Relaxed structures from a DFT study of the reaction O-H* + O-TiCl3* → (O)2TiCl2* + HCl (later ligand exchange; following O-H* + TiCl4 → O-TiCl3* + HCl; the grafted Ti is bonded to two O and one OH of the surface) on amorphous Ta2O5 with 4.7 OH per nm²

They can include metastable forms and reference structures, such as a clean host or a free molecule. Learned potentials proposed many of the starting structures, and made any amorphous part.

A slab (H12O66Ta24), relaxed in r2SCAN+rVV10 with the first 49 atoms held:
102
Lattice="11.1278 0 0 -0.443 11.4116 0 0 0 25" pbc="T T F"
H 3.724 9.519 6
H 2.882 7.387 6.176
O 2.842 9.295 6.318
O 2.924 6.495 6.567
H 0.595 9.244 6.573
H 1.854 0.684 7.546
O 0.745 9.534 7.479
H 6.773 5.905 7.679
O 9.882 7.999 7.74
O 7.698 6.181 7.752
O 4.599 10.291 7.785
O 2.536 0.328 8.125
O 4.84 5.154 8.054
Ta 2.679 9.712 8.248
Ta 3.183 6.081 8.387
O 7.596 0.341 8.471
O 9.711 10.951 8.577
H 5.228 4.593 8.747
O 1.61 5.16 8.701
O 10.525 2.332 8.774
O 10.202 5.142 8.752
Ta 9.133 6.652 8.841
O 3.209 7.957 8.753
Ta 5.841 0.005 9.033
O 1.934 2.64 8.963
Ta 10.502 9.309 9.037
O 4.866 1.625 9.154
Ta 9.224 1.087 9.33
Ta 0.371 3.85 9.551
O 7.918 2.576 9.663
O 1.227 9.525 9.707
Ta 3.028 1.444 9.814
O 8.508 8.423 9.819
O 3.427 10.754 9.916
O -0.254 7.551 10.129
O 3.652 5.793 10.381
O 8.093 5.995 10.474
O 5.946 4.169 10.618
O 5.814 10.594 10.649
Ta 7.89 4.029 10.814
O 9.86 3.814 10.904
O 9.649 0.663 11.041
O 5.704 8.032 10.97
O 10.435 9.963 11.014
O 1.763 1.004 11.234
O 3.557 2.826 11.165
O 1.224 3.877 11.188
Ta 7.494 7.897 11.373
O 2.809 8.551 11.393
Ta 0.811 8.428 11.545
Ta 4.328 4.613 11.551
Ta 4.378 9.512 11.611
Ta -0.209 11.406 12.216
O 1.217 6.759 12.401
O 7.703 9.412 12.463
O 3.758 11.202 12.509
O -0.043 2.032 12.558
O 8.009 3.508 12.586
Ta 1.952 2.716 12.716
O 10.202 8.101 12.716
O 0.994 9.985 12.723
O 5.369 5.527 12.884
Ta 10.042 3.595 12.976
O 2.923 4.592 12.952
O 9.951 5.434 12.997
O 7.693 6.829 13.002
O 4.824 9.001 13.342
O 3.567 2.274 13.68
O 9.699 11.112 13.692
O 1.616 0.871 13.77
O 0.791 3.927 13.838
Ta 1.751 5.841 14.012
Ta 3.46 0.363 14.077
Ta 9.654 7.023 14.085
O 3.08 7.149 14.203
Ta 8.195 10.157 14.157
O 6.695 11.299 14.242
Ta 6.478 5.966 14.327
O 9.403 3.172 14.751
O 0.154 6.668 14.909
O 8.651 8.492 14.967
O 2.89 10.059 15.009
Ta 3.994 8.528 15.145
O 8.327 5.686 15.16
O 6.274 4.301 15.26
O 5.664 7.261 15.278
O 4.809 0.778 15.465
O 2.331 5.286 15.82
Ta 8.015 3.786 15.858
Ta 6.516 0.348 16.057
O 5.408 9.697 16.142
O 7.349 2.046 16.219
O 7.991 10.757 16.17
H 1.837 4.637 16.327
H 6.085 9.101 16.487
H 2.97 6.871 16.752
O 3.327 7.781 16.757
H 8.389 10.306 16.919
O 8.537 4.225 17.617
O 6.363 0.176 17.966
H 8.425 3.672 18.394
H 5.496 10.862 18.427

A slab (Cl3H11O66Ta24Ti), relaxed in r2SCAN+rVV10 with the first 49 atoms held:
105
Lattice="11.1278 0 0 -0.443 11.4116 0 0 0 25" pbc="T T F"
H 3.724 9.519 6
H 2.882 7.387 6.176
O 2.842 9.295 6.318
O 2.924 6.495 6.567
H 0.595 9.244 6.573
H 1.854 0.684 7.546
O 0.745 9.534 7.479
H 6.773 5.905 7.679
O 9.882 7.999 7.74
O 7.698 6.181 7.752
O 4.599 10.291 7.785
O 2.536 0.328 8.125
O 4.84 5.154 8.054
Ta 2.679 9.712 8.248
Ta 3.183 6.081 8.387
O 7.596 0.341 8.471
O 9.711 10.951 8.577
H 5.228 4.593 8.747
O 1.61 5.16 8.701
O 10.525 2.332 8.774
O 10.202 5.142 8.752
Ta 9.133 6.652 8.841
O 3.209 7.957 8.753
Ta 5.841 0.005 9.033
O 1.934 2.64 8.963
Ta 10.502 9.309 9.037
O 4.866 1.625 9.154
Ta 9.224 1.087 9.33
Ta 0.371 3.85 9.551
O 7.918 2.576 9.663
O 1.227 9.525 9.707
Ta 3.028 1.444 9.814
O 8.508 8.423 9.819
O 3.427 10.754 9.916
O -0.254 7.551 10.129
O 3.652 5.793 10.381
O 8.093 5.995 10.474
O 5.946 4.169 10.618
O 5.814 10.594 10.649
Ta 7.89 4.029 10.814
O 9.86 3.814 10.904
O 9.649 0.663 11.041
O 5.704 8.032 10.97
O 10.435 9.963 11.014
O 1.763 1.004 11.234
O 3.557 2.826 11.165
O 1.224 3.877 11.188
Ta 7.494 7.897 11.373
O 2.809 8.551 11.393
Ta 4.33 4.62 11.557
Ta 0.792 8.417 11.562
Ta 4.368 9.523 11.561
Ta -0.233 11.403 12.235
O 1.255 6.77 12.444
O -0.04 2.036 12.547
O 7.716 9.395 12.461
O 3.771 11.149 12.527
O 8.001 3.497 12.585
Ta 1.95 2.715 12.707
O 10.217 8.06 12.72
O 0.979 9.983 12.724
O 5.354 5.569 12.869
Ta 10.024 3.572 12.996
O 2.926 4.579 12.965
O 9.965 5.409 12.977
O 7.691 6.807 12.987
O 4.895 8.977 13.325
O 3.588 2.243 13.646
O 9.646 11.13 13.681
O 1.604 0.878 13.78
O 0.795 3.914 13.851
Ta 3.452 0.366 14.081
Ta 1.739 5.811 14.052
Ta 9.639 6.978 14.086
Ta 8.162 10.134 14.191
Ta 6.497 5.93 14.324
O 3.07 7.144 14.282
O 6.56 11.11 14.266
O 9.389 3.128 14.758
O 0.137 6.612 14.924
O 8.647 8.454 14.92
O 2.801 9.987 14.928
Ta 4.032 8.6 14.986
O 6.248 4.218 15.147
O 8.303 5.619 15.119
O 5.722 7.22 15.346
O 4.737 0.667 15.504
Ta 7.928 3.659 15.831
O 2.378 5.294 15.845
Ta 6.457 0.184 16.13
O 7.271 1.903 16.099
O 7.948 10.681 16.19
O 5.294 9.508 16.299
H 1.932 4.659 16.411
H 3.251 6.793 16.727
O 3.626 7.698 16.807
H 8.164 10.039 16.889
Ti 5.481 7.989 17.52
O 8.416 4.116 17.571
Cl 7.728 8.127 17.87
O 6.304 0.133 17.997
H 7.96 4.745 18.147
Cl 5.469 5.767 18.08
H 5.638 10.894 18.676
Cl 4.831 8.923 19.432

A slab (Cl3H11O66Ta24Ti), relaxed in r2SCAN+rVV10 with the first 49 atoms held:
105
Lattice="11.1278 0 0 -0.443 11.4116 0 0 0 25" pbc="T T F"
H 3.724 9.519 6
H 2.882 7.387 6.176
O 2.842 9.295 6.318
O 2.924 6.495 6.567
H 0.595 9.244 6.573
H 1.854 0.684 7.546
O 0.745 9.534 7.479
H 6.773 5.905 7.679
O 9.882 7.999 7.74
O 7.698 6.181 7.752
O 4.599 10.291 7.785
O 2.536 0.328 8.125
O 4.84 5.154 8.054
Ta 2.679 9.712 8.248
Ta 3.183 6.081 8.387
O 7.596 0.341 8.471
O 9.711 10.951 8.577
H 5.228 4.593 8.747
O 1.61 5.16 8.701
O 10.525 2.332 8.774
O 10.202 5.142 8.752
Ta 9.133 6.652 8.841
O 3.209 7.957 8.753
Ta 5.841 0.005 9.033
O 1.934 2.64 8.963
Ta 10.502 9.309 9.037
O 4.866 1.625 9.154
Ta 9.224 1.087 9.33
Ta 0.371 3.85 9.551
O 7.918 2.576 9.663
O 1.227 9.525 9.707
Ta 3.028 1.444 9.814
O 8.508 8.423 9.819
O 3.427 10.754 9.916
O -0.254 7.551 10.129
O 3.652 5.793 10.381
O 8.093 5.995 10.474
O 5.946 4.169 10.618
O 5.814 10.594 10.649
Ta 7.89 4.029 10.814
O 9.86 3.814 10.904
O 9.649 0.663 11.041
O 5.704 8.032 10.97
O 10.435 9.963 11.014
O 1.763 1.004 11.234
O 3.557 2.826 11.165
O 1.224 3.877 11.188
Ta 7.494 7.897 11.373
O 2.809 8.551 11.393
Ta 4.328 4.619 11.557
Ta 0.799 8.399 11.566
Ta 4.364 9.531 11.56
Ta -0.223 11.394 12.232
O 1.267 6.739 12.419
O -0.046 2.027 12.549
O 7.727 9.393 12.461
O 3.779 11.174 12.521
O 7.994 3.495 12.582
Ta 1.94 2.721 12.705
O 10.244 8.057 12.747
O 0.987 9.975 12.72
O 5.353 5.568 12.877
Ta 10.022 3.568 12.995
O 2.918 4.598 12.955
O 9.947 5.412 12.982
O 7.695 6.815 12.995
O 4.884 8.996 13.327
O 3.582 2.289 13.674
O 9.661 11.124 13.684
O 1.625 0.885 13.768
O 0.775 3.919 13.818
Ta 3.479 0.403 14.08
Ta 1.734 5.813 14.065
Ta 9.648 6.968 14.098
Ta 8.175 10.132 14.191
Ta 6.492 5.947 14.325
O 2.959 7.269 14.296
O 6.579 11.116 14.271
O 9.385 3.145 14.759
O 8.652 8.448 14.922
O 0.15 6.574 14.952
Ta 4.013 8.639 14.99
O 2.812 10.055 14.961
O 8.297 5.635 15.131
O 6.242 4.238 15.164
O 5.68 7.231 15.327
O 4.774 0.71 15.499
O 2.497 5.151 15.725
Ta 7.933 3.681 15.841
H 3.143 4.477 15.949
Ta 6.481 0.2 16.134
O 7.292 1.92 16.105
O 7.97 10.687 16.191
O 5.31 9.533 16.312
H 3.251 6.862 16.791
O 3.618 7.765 16.83
H 8.196 10.055 16.894
Ti 5.491 8.031 17.523
O 8.419 4.134 17.581
Cl 7.737 8.103 17.857
O 6.326 0.16 18.001
Cl 5.422 5.791 18.055
H 7.989 4.779 18.157
H 5.663 10.926 18.686
Cl 4.873 8.951 19.45

A slab (Cl3H11O66Ta24Ti), relaxed in r2SCAN+rVV10 with the first 49 atoms held:
105
Lattice="11.1278 0 0 -0.443 11.4116 0 0 0 25" pbc="T T F"
H 3.724 9.519 6
H 2.882 7.387 6.176
O 2.842 9.295 6.318
O 2.924 6.495 6.567
H 0.595 9.244 6.573
H 1.854 0.684 7.546
O 0.745 9.534 7.479
H 6.773 5.905 7.679
O 9.882 7.999 7.74
O 7.698 6.181 7.752
O 4.599 10.292 7.785
O 2.536 0.328 8.125
O 4.84 5.154 8.054
Ta 2.679 9.712 8.248
Ta 3.183 6.081 8.387
O 7.596 0.341 8.471
O 9.711 10.951 8.577
H 5.228 4.592 8.747
O 1.61 5.16 8.701
O 10.525 2.332 8.774
O 10.202 5.142 8.752
Ta 9.133 6.652 8.841
O 3.209 7.957 8.753
Ta 5.841 0.005 9.033
O 1.934 2.64 8.963
Ta 10.502 9.309 9.037
O 4.866 1.625 9.154
Ta 9.224 1.087 9.33
Ta 0.372 3.85 9.551
O 7.918 2.576 9.663
O 1.227 9.526 9.707
Ta 3.028 1.444 9.814
O 8.508 8.423 9.819
O 3.427 10.754 9.916
O -0.254 7.551 10.128
O 3.652 5.792 10.381
O 8.093 5.994 10.474
O 5.946 4.169 10.618
O 5.814 10.594 10.649
Ta 7.89 4.029 10.814
O 9.86 3.814 10.904
O 9.649 0.663 11.041
O 5.704 8.032 10.97
O 10.435 9.963 11.014
O 1.763 1.004 11.234
O 3.557 2.826 11.165
O 1.224 3.877 11.188
Ta 7.494 7.897 11.373
O 2.809 8.551 11.393
Ta 4.33 4.62 11.557
Ta 0.791 8.416 11.562
Ta 4.367 9.524 11.561
Ta -0.232 11.402 12.234
O 1.256 6.768 12.441
O -0.041 2.035 12.547
O 7.716 9.395 12.46
O 3.772 11.15 12.527
O 8.001 3.497 12.585
Ta 1.95 2.715 12.707
O 10.217 8.059 12.719
O 0.979 9.982 12.724
O 5.353 5.571 12.87
Ta 10.024 3.572 12.996
O 2.925 4.58 12.963
O 9.965 5.409 12.978
O 7.691 6.807 12.988
O 4.892 8.976 13.326
O 3.589 2.246 13.647
O 9.646 11.13 13.681
O 1.606 0.879 13.779
O 0.794 3.914 13.851
Ta 3.454 0.369 14.081
Ta 1.74 5.811 14.052
Ta 9.64 6.978 14.086
Ta 8.162 10.134 14.19
Ta 6.496 5.932 14.324
O 3.063 7.149 14.287
O 6.559 11.109 14.267
O 9.39 3.13 14.759
O 0.139 6.612 14.924
O 8.648 8.454 14.92
O 2.802 9.991 14.93
Ta 4.032 8.604 14.988
O 6.247 4.219 15.147
O 8.303 5.62 15.119
O 5.721 7.221 15.347
O 4.738 0.672 15.505
Ta 7.928 3.662 15.831
O 2.389 5.281 15.837
Ta 6.459 0.186 16.129
O 7.272 1.905 16.096
O 7.95 10.683 16.189
O 5.294 9.51 16.301
H 1.975 4.611 16.387
H 3.256 6.795 16.734
O 3.627 7.702 16.811
H 8.167 10.042 16.889
Ti 5.484 7.992 17.522
O 8.411 4.116 17.573
Cl 7.73 8.126 17.868
O 6.309 0.136 17.997
Cl 5.468 5.77 18.083
H 7.953 4.742 18.15
H 5.647 10.897 18.677
Cl 4.837 8.927 19.434

A slab (Cl2H10O66Ta24Ti), relaxed in r2SCAN+rVV10 with the first 49 atoms held:
103
Lattice="11.1278 0 0 -0.443 11.4116 0 0 0 27.5" pbc="T T F"
H 3.724 9.519 6
H 2.882 7.387 6.176
O 2.842 9.295 6.318
O 2.924 6.495 6.567
H 0.595 9.244 6.573
H 1.854 0.684 7.546
O 0.745 9.534 7.479
H 6.773 5.905 7.679
O 9.882 7.999 7.74
O 7.698 6.181 7.752
O 4.599 10.292 7.785
O 2.536 0.328 8.125
O 4.84 5.154 8.054
Ta 2.679 9.712 8.248
Ta 3.183 6.081 8.387
O 7.596 0.341 8.471
O 9.711 10.951 8.577
H 5.228 4.592 8.747
O 1.61 5.16 8.701
O 10.525 2.332 8.774
O 10.202 5.142 8.752
Ta 9.133 6.652 8.841
O 3.209 7.957 8.753
Ta 5.841 0.005 9.033
O 1.934 2.64 8.963
Ta 10.502 9.309 9.037
O 4.866 1.625 9.154
Ta 9.224 1.087 9.33
Ta 0.372 3.85 9.551
O 7.918 2.576 9.663
O 1.227 9.526 9.707
Ta 3.028 1.444 9.814
O 8.508 8.423 9.819
O 3.427 10.754 9.916
O -0.254 7.551 10.128
O 3.652 5.792 10.381
O 8.093 5.994 10.474
O 5.946 4.169 10.618
O 5.814 10.594 10.649
Ta 7.89 4.029 10.814
O 9.86 3.814 10.904
O 9.649 0.663 11.041
O 5.704 8.032 10.97
O 10.435 9.963 11.014
O 1.763 1.004 11.234
O 3.557 2.826 11.165
O 1.224 3.877 11.188
Ta 7.494 7.897 11.373
O 2.809 8.551 11.393
Ta 4.317 4.609 11.557
Ta 0.794 8.396 11.578
Ta 4.358 9.527 11.556
Ta -0.203 11.398 12.211
O 1.3 6.802 12.511
O 7.697 9.394 12.483
O 3.791 11.172 12.52
O -0.046 2.024 12.554
O 7.995 3.503 12.583
Ta 1.94 2.732 12.715
O 10.221 8.067 12.731
O 1.006 9.982 12.709
O 5.372 5.504 12.883
Ta 10.022 3.575 12.986
O 2.904 4.625 12.957
O 9.95 5.416 12.988
O 7.69 6.815 13
O 4.832 8.959 13.323
O 3.576 2.292 13.653
O 9.722 11.088 13.693
O 1.632 0.879 13.774
O 0.765 3.911 13.832
Ta 3.479 0.388 14.075
Ta 1.744 5.805 14.146
Ta 9.634 6.987 14.101
Ta 8.212 10.16 14.181
O 6.743 11.364 14.212
Ta 6.497 5.91 14.327
O 2.934 7.191 14.654
O 9.373 3.14 14.754
O 0.114 6.586 14.966
O 8.668 8.477 14.956
O 2.912 10.061 14.961
Ta 4.124 8.603 15.056
O 8.327 5.663 15.162
O 6.3 4.235 15.25
O 5.619 7.171 15.255
O 4.82 0.818 15.452
O 2.31 4.953 15.785
Ta 8.011 3.727 15.909
Ta 6.529 0.309 16.023
O 5.485 9.729 15.994
H 2.08 4.077 16.1
O 8.038 10.754 16.162
O 7.362 2.002 16.347
H 8.237 10.121 16.866
O 3.881 8.374 17.127
O 8.598 4.264 17.606
H 3.259 7.838 17.626
O 5.817 11.219 17.892
H 8.655 5.143 17.991
Ti 5.348 9.488 17.952
Cl 7.211 8.31 18.301
Cl 4.205 9.411 19.87

A slab (Cl2H10O66Ta24Ti), relaxed in r2SCAN+rVV10 with the first 49 atoms held:
103
Lattice="11.1278 0 0 -0.443 11.4116 0 0 0 27.5" pbc="T T F"
H 3.724 9.519 6
H 2.882 7.387 6.176
O 2.842 9.295 6.318
O 2.924 6.495 6.567
H 0.595 9.244 6.573
H 1.854 0.684 7.546
O 0.745 9.534 7.479
H 6.773 5.905 7.679
O 9.882 7.999 7.74
O 7.698 6.181 7.752
O 4.599 10.292 7.785
O 2.536 0.328 8.125
O 4.84 5.154 8.054
Ta 2.679 9.712 8.248
Ta 3.183 6.081 8.387
O 7.596 0.341 8.471
O 9.711 10.951 8.577
H 5.228 4.592 8.747
O 1.61 5.16 8.701
O 10.525 2.332 8.774
O 10.202 5.142 8.752
Ta 9.133 6.652 8.841
O 3.209 7.957 8.753
Ta 5.841 0.005 9.033
O 1.934 2.64 8.963
Ta 10.502 9.309 9.037
O 4.866 1.625 9.154
Ta 9.224 1.087 9.33
Ta 0.372 3.85 9.551
O 7.918 2.576 9.663
O 1.227 9.526 9.707
Ta 3.028 1.444 9.814
O 8.508 8.423 9.819
O 3.427 10.754 9.916
O -0.254 7.551 10.128
O 3.652 5.792 10.381
O 8.093 5.994 10.474
O 5.946 4.169 10.618
O 5.814 10.594 10.649
Ta 7.89 4.029 10.814
O 9.86 3.814 10.904
O 9.649 0.663 11.041
O 5.704 8.032 10.97
O 10.435 9.963 11.014
O 1.763 1.004 11.234
O 3.557 2.826 11.165
O 1.224 3.877 11.188
Ta 7.494 7.897 11.373
O 2.809 8.551 11.393
Ta 4.314 4.604 11.552
Ta 0.811 8.394 11.571
Ta 4.362 9.532 11.589
Ta -0.18 11.403 12.19
O 1.303 6.771 12.471
O 7.718 9.403 12.473
O 3.769 11.235 12.486
O -0.069 2.028 12.561
O 7.985 3.491 12.579
Ta 1.913 2.758 12.721
O 1.029 9.988 12.692
O 10.257 8.077 12.766
O 2.887 4.651 12.918
O 5.378 5.478 12.9
Ta 10.003 3.576 12.996
O 9.909 5.426 12.976
O 7.687 6.836 13.014
O 4.815 9.051 13.354
O 1.631 0.897 13.746
O 3.534 2.362 13.705
O 9.791 11.062 13.709
O 0.737 3.944 13.81
Ta 3.479 0.431 14.05
O 7.308 0.062 14.131
Ta 1.753 5.834 14.127
Ta 9.65 6.974 14.106
Ta 8.274 10.152 14.155
Ta 6.478 5.949 14.334
O 2.828 7.362 14.57
O 9.346 3.176 14.77
O 0.121 6.517 14.988
O 8.691 8.478 14.959
O 2.918 10.183 15.037
Ta 4.052 8.65 15.139
O 8.311 5.691 15.179
O 5.569 7.232 15.202
O 4.906 0.915 15.343
O 6.276 4.285 15.302
O 2.587 4.931 15.586
H 3.252 4.244 15.674
Ta 6.592 0.365 15.871
Ta 7.998 3.774 15.939
O 5.527 9.867 15.98
O 8.074 10.765 16.122
O 7.374 2.039 16.406
H 8.212 10.102 16.811
O 3.918 8.379 17.092
O 8.571 4.32 17.639
Ti 5.208 9.328 17.849
O 5.85 11.281 17.854
H 8.664 5.209 17.991
Cl 7.021 8.07 18.198
H 6.341 0.42 18.64
Cl 4.319 9.768 19.858

A slab (Cl2H10O66Ta24Ti), relaxed in r2SCAN+rVV10 with the first 49 atoms held:
103
Lattice="11.1278 0 0 -0.443 11.4116 0 0 0 27.5" pbc="T T F"
H 3.724 9.519 6
H 2.882 7.387 6.176
O 2.842 9.295 6.318
O 2.924 6.495 6.567
H 0.595 9.244 6.573
H 1.854 0.684 7.546
O 0.745 9.534 7.479
H 6.773 5.905 7.679
O 9.882 7.999 7.74
O 7.698 6.181 7.752
O 4.599 10.292 7.785
O 2.536 0.328 8.125
O 4.84 5.154 8.054
Ta 2.679 9.712 8.248
Ta 3.183 6.081 8.387
O 7.596 0.341 8.471
O 9.711 10.951 8.577
H 5.228 4.592 8.747
O 1.61 5.16 8.701
O 10.525 2.332 8.774
O 10.202 5.142 8.752
Ta 9.133 6.652 8.841
O 3.209 7.957 8.753
Ta 5.841 0.005 9.033
O 1.934 2.64 8.963
Ta 10.502 9.309 9.037
O 4.866 1.625 9.154
Ta 9.224 1.087 9.33
Ta 0.372 3.85 9.551
O 7.918 2.576 9.663
O 1.227 9.526 9.707
Ta 3.028 1.444 9.814
O 8.508 8.423 9.819
O 3.427 10.754 9.916
O -0.254 7.551 10.128
O 3.652 5.792 10.381
O 8.093 5.994 10.474
O 5.946 4.169 10.618
O 5.814 10.594 10.649
Ta 7.89 4.029 10.814
O 9.86 3.814 10.904
O 9.649 0.663 11.041
O 5.704 8.032 10.97
O 10.435 9.963 11.014
O 1.763 1.004 11.234
O 3.557 2.826 11.165
O 1.224 3.877 11.188
Ta 7.494 7.897 11.373
O 2.809 8.551 11.393
Ta 0.803 8.481 11.533
Ta 4.336 4.61 11.555
Ta 4.377 9.508 11.596
Ta 0.212 0.034 12.212
O 1.329 6.787 12.43
O -0.068 2.052 12.54
O 7.715 9.405 12.468
O 3.757 11.163 12.506
O 7.992 3.535 12.601
Ta 1.939 2.718 12.712
O 10.301 8.068 12.743
O 1.025 10.033 12.682
O 5.395 5.484 12.887
Ta 9.995 3.575 13.046
O 2.932 4.593 12.981
O 10.039 5.42 12.963
O 7.731 6.824 12.976
O 4.784 8.952 13.346
O 3.532 2.22 13.633
O 9.715 11.088 13.697
O 1.547 0.876 13.77
O 0.811 3.909 13.877
Ta 1.673 5.825 13.948
Ta 3.378 0.296 14.052
Ta 9.641 6.977 14.085
O 6.714 11.355 14.127
Ta 8.207 10.15 14.166
Ta 6.497 5.918 14.361
O 2.971 6.989 14.653
O 9.441 3.129 14.784
O 0.145 6.572 14.946
O 8.693 8.482 14.935
O 2.823 9.969 14.936
O 8.36 5.656 15.079
Ta 4.054 8.522 15.143
O 5.672 7.274 15.215
O 4.717 0.772 15.386
O 6.223 4.424 15.452
Ta 6.469 0.336 15.879
Ta 8.024 3.761 15.968
O 2.185 4.862 15.964
O 5.364 9.789 16.019
O 7.935 10.718 16.132
O 7.229 1.988 16.234
H 1.494 4.343 16.392
H 2.552 5.473 16.615
H 8.08 10.08 16.841
O 3.808 8.22 17.073
O 8.591 4.145 17.549
O 5.746 11.256 17.846
Ti 4.986 9.316 17.868
Cl 6.769 8.157 18.464
H 6.23 0.427 18.609
Cl 3.813 9.933 19.668

A slab (Cl2H10O66Ta24Ti), relaxed in r2SCAN+rVV10 with the first 49 atoms held:
103
Lattice="11.1278 0 0 -0.443 11.4116 0 0 0 27.5" pbc="T T F"
H 3.724 9.519 6
H 2.882 7.387 6.176
O 2.842 9.295 6.318
O 2.924 6.495 6.567
H 0.595 9.244 6.573
H 1.854 0.684 7.546
O 0.745 9.534 7.479
H 6.773 5.905 7.679
O 9.882 7.999 7.74
O 7.698 6.181 7.752
O 4.599 10.292 7.785
O 2.536 0.328 8.125
O 4.84 5.154 8.054
Ta 2.679 9.712 8.248
Ta 3.183 6.081 8.387
O 7.596 0.341 8.471
O 9.711 10.951 8.577
H 5.228 4.592 8.747
O 1.61 5.16 8.701
O 10.525 2.332 8.774
O 10.202 5.142 8.752
Ta 9.133 6.652 8.841
O 3.209 7.957 8.753
Ta 5.841 0.005 9.033
O 1.934 2.64 8.963
Ta 10.502 9.309 9.037
O 4.866 1.625 9.154
Ta 9.224 1.087 9.33
Ta 0.372 3.85 9.551
O 7.918 2.576 9.663
O 1.227 9.526 9.707
Ta 3.028 1.444 9.814
O 8.508 8.423 9.819
O 3.427 10.754 9.916
O -0.254 7.551 10.128
O 3.652 5.792 10.381
O 8.093 5.994 10.474
O 5.946 4.169 10.618
O 5.814 10.594 10.649
Ta 7.89 4.029 10.814
O 9.86 3.814 10.904
O 9.649 0.663 11.041
O 5.704 8.032 10.97
O 10.435 9.963 11.014
O 1.763 1.004 11.234
O 3.557 2.826 11.165
O 1.224 3.877 11.188
Ta 7.494 7.897 11.373
O 2.809 8.551 11.393
Ta 4.328 4.606 11.548
Ta 0.813 8.481 11.533
Ta 4.383 9.503 11.608
Ta 0.22 0.02 12.221
O 1.332 6.79 12.438
O 7.711 9.383 12.485
O 3.794 11.174 12.524
O -0.049 2.043 12.555
O 8.006 3.541 12.597
Ta 1.957 2.709 12.724
O 1.022 10.019 12.688
O 10.308 8.066 12.758
O 5.399 5.494 12.856
Ta 10.026 3.594 12.996
O 2.933 4.604 12.981
O 10.023 5.428 12.976
O 7.737 6.811 12.992
O 4.789 8.906 13.322
O 3.558 2.256 13.661
O 9.72 11.086 13.691
O 1.603 0.875 13.769
O 0.805 3.909 13.875
Ta 1.698 5.852 13.965
Ta 3.454 0.326 14.082
Ta 9.643 7.005 14.108
O 7.23 0.01 14.177
Ta 8.192 10.181 14.19
Ta 6.527 5.887 14.307
O 2.954 7.022 14.69
O 9.394 3.129 14.759
O 8.687 8.475 14.947
O 2.878 9.999 14.944
O 0.144 6.563 14.96
O 8.352 5.641 15.141
O 6.309 4.212 15.232
O 5.609 7.102 15.237
Ta 4.107 8.554 15.185
O 4.794 0.775 15.424
O 5.588 9.689 15.805
Ta 8.004 3.687 15.905
O 2.254 4.822 15.934
Ta 6.503 0.264 16.022
O 8.043 10.748 16.168
O 7.355 1.975 16.344
H 1.641 4.187 16.322
H 2.588 5.399 16.631
H 8.198 10.071 16.843
O 3.91 8.379 17.088
O 8.58 4.257 17.596
O 5.701 11.124 17.804
Ti 5.296 9.313 17.869
H 8.514 5.131 17.993
Cl 7.204 8.121 18.042
Cl 4.524 9.271 19.957

A slab (Cl2H10O66Ta24Ti), relaxed in r2SCAN+rVV10 with the first 49 atoms held:
103
Lattice="11.1278 0 0 -0.443 11.4116 0 0 0 27.5" pbc="T T F"
H 3.724 9.519 6
H 2.882 7.387 6.176
O 2.842 9.295 6.318
O 2.924 6.495 6.567
H 0.595 9.244 6.573
H 1.854 0.684 7.546
O 0.745 9.534 7.479
H 6.773 5.905 7.679
O 9.882 7.999 7.74
O 7.698 6.181 7.752
O 4.599 10.292 7.785
O 2.536 0.328 8.125
O 4.84 5.154 8.054
Ta 2.679 9.712 8.248
Ta 3.183 6.081 8.387
O 7.596 0.341 8.471
O 9.711 10.951 8.577
H 5.228 4.592 8.747
O 1.61 5.16 8.701
O 10.525 2.332 8.774
O 10.202 5.142 8.752
Ta 9.133 6.652 8.841
O 3.209 7.957 8.753
Ta 5.841 0.005 9.033
O 1.934 2.64 8.963
Ta 10.502 9.309 9.037
O 4.866 1.625 9.154
Ta 9.224 1.087 9.33
Ta 0.372 3.85 9.551
O 7.918 2.576 9.663
O 1.227 9.526 9.707
Ta 3.028 1.444 9.814
O 8.508 8.423 9.819
O 3.427 10.754 9.916
O -0.254 7.551 10.128
O 3.652 5.792 10.381
O 8.093 5.994 10.474
O 5.946 4.169 10.618
O 5.814 10.594 10.649
Ta 7.89 4.029 10.814
O 9.86 3.814 10.904
O 9.649 0.663 11.041
O 5.704 8.032 10.97
O 10.435 9.963 11.014
O 1.763 1.004 11.234
O 3.557 2.826 11.165
O 1.224 3.877 11.188
Ta 7.494 7.897 11.373
O 2.809 8.551 11.393
Ta 4.315 4.607 11.554
Ta 0.803 8.392 11.578
Ta 4.356 9.535 11.559
Ta -0.195 11.397 12.208
O 1.322 6.782 12.496
O 7.715 9.393 12.48
O 3.798 11.2 12.512
O -0.053 2.023 12.56
O 7.99 3.497 12.58
Ta 1.929 2.744 12.718
O 1.015 9.982 12.7
O 10.258 8.066 12.766
O 2.894 4.64 12.93
O 5.377 5.488 12.891
Ta 10.017 3.576 12.988
O 9.924 5.423 12.978
O 7.689 6.826 13.011
O 4.819 8.982 13.327
O 3.562 2.343 13.693
O 9.742 11.082 13.697
O 1.649 0.888 13.757
O 0.748 3.93 13.811
Ta 3.5 0.424 14.072
Ta 1.744 5.815 14.142
Ta 9.64 6.973 14.111
Ta 8.23 10.156 14.181
O 6.767 11.365 14.207
Ta 6.484 5.926 14.334
O 2.825 7.321 14.645
O 9.367 3.162 14.758
O 0.114 6.512 14.995
O 8.675 8.468 14.959
O 2.917 10.129 14.986
Ta 4.092 8.634 15.062
O 8.316 5.676 15.173
O 5.562 7.174 15.24
O 6.287 4.256 15.276
O 4.858 0.858 15.436
O 2.557 4.901 15.617
H 3.173 4.168 15.688
Ta 8.009 3.744 15.921
Ta 6.55 0.317 16.018
O 5.487 9.748 15.996
O 8.056 10.753 16.161
O 7.378 2.014 16.346
H 8.257 10.127 16.869
O 3.875 8.403 17.129
O 8.594 4.27 17.619
H 3.227 7.911 17.641
Ti 5.354 9.515 17.948
O 5.838 11.241 17.891
H 8.657 5.139 18.024
Cl 7.204 8.317 18.305
Cl 4.196 9.451 19.86
